Simulation summary

Aniline adsorbed on F-terminated amorphous SiO2 (4.1 F nm⁻²) (supercell area of 1.45 nm²) was studied in rev-vdW-DF2//r²SCAN+rVV10 (remark: not checked against measurements; one patch of a glass that a learned potential made; the slab has a lower form), where its molecular E_ads, negative for exothermic adsorption equals -0.59 eV.
MoCl5 adsorbed on a full inhibitor layer of methanesulfonic acid (bound by MeSO3H + OH* → CH3SO3* + H2O; 3.6 per nm²), less one molecule per cell, on a-Al2O3 (7.2 OH/nm²) (supercell area of 1.11 nm²) was studied in optB88-vdW//r²SCAN+rVV10 (remark: not checked against measurements; includes a rearrangement of the surface; one patch of a glass that a learned potential made; the adsorbed precursor has a lower state, perhaps behind a barrier; the slab has a lower form), where its molecular E_ads, negative for exothermic adsorption equals -1.20 eV.
Within r²SCAN+rVV10, bis(tert-butylimido)bis(dimethylamido)molybdenum adsorbed on a full inhibitor layer of acetylacetone (enol) (bound by Hacac + NH2* → C5H7O2* + NH3; 3.4 per nm²) on amorphous Si3N4 surface with 4.3 NH2 nm⁻² and 4.3 NH nm⁻² (supercell area of 1.16 nm²) (remark: not checked against measurements; crowded by its periodic images; one patch of a glass that a learned potential made; the slab has a lower form) is found to have a molecular E_ads, negative for exothermic adsorption of -0.86 eV.
Hexamethyldisilazane adsorbed on a-HfO2 (6.7 OH/nm²) (supercell area of 1.19 nm²) was studied in ωB97M-V//r²SCAN+rVV10 (remark: not checked against measurements; one patch of a glass that a learned potential made), where its molecular E_ads, negative for exothermic adsorption equals -1.14 eV.
HfCl4 adsorbed on a full inhibitor layer of dichlorodimethylsilane (bound by SiMe2Cl2 → SiC2H6* + 2 Cl*; 2.0 per nm²), less one molecule per cell, on clean W(110) (supercell area of 1.48 nm²) was studied in r²SCAN+rVV10 (remark: not checked against measurements; the inhibitors move aside, over an unknown barrier), where its molecular E_ads, negative for exothermic adsorption equals -2.94 eV.
H2O adsorbed on a full inhibitor layer of aniline (bound by aniline → C6H6N* + ½ H2; 1.9 per nm²) on clean Ru(0001) (supercell area of 1.57 nm²) was studied in rev-vdW-DF2//r²SCAN+rVV10 (remark: r2SCAN+rVV10 missed its lab check on layers' densities and losses), where its molecular E_ads, negative for exothermic adsorption equals -0.82 eV.